Cr2TiHf2N5 in R-3m, neutral Hf-on-Ti antisite, 40-atom cell by r2SCAN+rVV10 => density of electronic states g(E) within roughly 0.4 eV on either side of the Fermi level 0.273 states/eV per atom, spin polarization near the Fermi level -4.15 %, total spin moment per cell 21.82 Bohr magnetons, largest on-site spin moment 2.471 Bohr magnetons
AlB2-type YSi2, silicon-site germanium, 1 in every 16 substituted by N12 => density of electronic states g(E) within roughly 0.4 eV on either side of the Fermi level 0.519 states/eV per atom
Ca2Cu4PtGe3 in P-4m2, neutral platinum-on-germanium antisite (4-fold site), 30-site supercell by r2SCAN+SOC => density of electronic states g(E) within roughly 0.4 eV on either side of the Fermi level 0.398 states/eV per atom
MoPd5CuAg in Fmm2 by r2SCAN+SOC => density of electronic states g(E) within roughly 0.4 eV on either side of the Fermi level 0.707 states/eV per atom
CaNi4AsP2 in P4/mmm, phosphorus-site antimony, 1 in every 8 substituted by OFR2 => density of electronic states g(E) within roughly 0.4 eV on either side of the Fermi level 0.584 states/eV per atom
La2ScRh4Ge3 in C222, germanium-site gallium (8-fold site), 1 in every 9 substituted by PBEsol => density of electronic states g(E) within roughly 0.4 eV on either side of the Fermi level 0.615 states/eV per atom
Y2HfN3 in P-3m1, hafnium-site zirconium, 1 in every 4 substituted by vdW-DF-cx => density of electronic states g(E) within roughly 0.4 eV on either side of the Fermi level 0.189 states/eV per atom
Sr2Pd in I4/mmm, palladium-site gold, 1 in every 9 substituted by r2SCAN => density of electronic states g(E) within roughly 0.4 eV on either side of the Fermi level 0.621 states/eV per atom
LuCu6O8 in Fm-3m, copper-site silver, 16.7% Ag substitution by LDA+U => density of electronic states g(E) within roughly 0.4 eV on either side of the Fermi level 0.425 states/eV per atom
Y3Ru2Au in P4/mmm, Cd substituting for Au, 1 in 4 by HSE06 => density of electronic states g(E) within roughly 0.4 eV on either side of the Fermi level 0.433 states/eV per atom
Mg5ZnGa6 in Immm by HSE06 => density of electronic states g(E) within roughly 0.4 eV on either side of the Fermi level 0.307 states/eV per atom
MoGeSi in P4/nmm by HSE06 => density of electronic states g(E) within roughly 0.4 eV on either side of the Fermi level 0.090 states/eV per atom
CaMg4Rh in Pmma, magnesium-site cadmium (6-fold site), 1 in every 16 substituted by rVV10 => density of electronic states g(E) within roughly 0.4 eV on either side of the Fermi level 0.533 states/eV per atom
Ca2AuAg in Fm-3m, Cu substituting for Au, 1 in 8 by LDA => density of electronic states g(E) within roughly 0.4 eV on either side of the Fermi level 0.636 states/eV per atom
Pt4Te3Se5 in Pm by r2SCAN => density of electronic states g(E) within roughly 0.4 eV on either side of the Fermi level 0.346 states/eV per atom
NbS in P-3m1, Bi substituting for Nb, 1 in 18 by SG4 => density of electronic states g(E) within roughly 0.4 eV on either side of the Fermi level 0.602 states/eV per atom